We ran r2SCAN on TiEu₂N₃H in No. 71 and found that its largest local moment is 6.23 Bohr magnetons, its magnetization is 1.57 T, its magnitude of the spin polarisation P at the Fermi energy is 100 % and its energy gain of the FM state over the most stable alternative spin configuration is 29 meV per magnetic atom.

When LiCoS2 in P-3m1 is calculated with r2SCAN, the cell volume per atom is 14.2 Å³ per atom.

When K₂SbAs₃Te₂ in No. 2 is calculated with r2SCAN+rVV10, the theoretical VBM–CBM gap is 0.89 eV.

We ran PBE on Na₄Al₃I₁₃ (sodium aluminum iodide) in No. 215 and found that its cell volume per atom is 97.3 Å³ per atom.

We ran r2SCAN on UB₃C₃ in No. 223 and found that its formation enthalpy is 0.05 eV atom⁻¹.

When BaPa2O6 in I4/mmm is calculated with r2SCAN, of the electrons alone, at long wavelengths, the refractive index n is 2.263 and the optical birefringence is 0.161.

We ran r2SCAN on Zr₅Ga₃B (zirconium gallium boride) in No. 193 and found that its formation enthalpy is -0.67 eV atom⁻¹.

We ran optB86b-vdW on BiInSe₃ (bismuth indium selenide) in No. 160 and found that its cell volume per atom is 27.2 Å³ per atom.

We ran r2SCAN+rVV10 on PbEu3Se4 in Pmmm and found that its density ρ is 7.11 g/cm^3, its energy relative to the most stable decomposition products is 12 meV per atom, its E_coh per atom is 4.56 eV atom⁻¹ and its N(E_F) is 0.12 per eV per atom.

We ran r2SCAN+U on LVOP in No. 67 and found that its theoretical VBM–CBM gap is 2.24 eV.

We ran r2SCAN+rVV10 on GaCsB₂O₅ in No. 43 and found that its magnetization M is 0.00 Bohr magnetons per atom.

When CdLi₂GeO₄ in No. 31 is calculated with PBE, the magnetization M is 0.00 Bohr magnetons per atom.